Simulation summary

[GGA-PBEsol] breithauptite (NiSb), -1% biaxial strain in the (0001) plane: a = 3.874 angstrom, c lattice constant = 5.127 angstrom, ρ = 8.993 g cm⁻³, average nearest-neighbor distance = 2.571 angstrom, shortest Ni nearest-neighbour distance = 2.563 angstrom, longest center-to-vertex distance in the Ni coordination polyhedron = 2.578 angstrom [expt.: unstrained NiSb (NiAs type, P63/mmc): a = 3.94, c = 5.14 Å; unstrained NiSb (breithauptite, niccolite type, P63/mmc): density = 8.639 g/cm³ (298 K, X-ray diffraction)]
[GGA-PBEsol] NbMo2 [P-3m1], +1.2% biaxial strain in the (0001) plane: lowest optical phonon frequency at Γ (imaginary shown as negative) = 195.2 cm⁻¹
[GFN1-xTB (tight binding)] SnSi4 [Cm]: mean atomic volume = 23.7 Å^3/atom
[PET-OMAD-S (machine-learned potential)] Bi3Sb [R3m], +1.5% biaxial strain in the (0001) plane, other dimensions held: strain energy E_s = 4.464 meV atom⁻¹, half-trace of the in-plane stress tensor (compression negative) = 1.373 GPa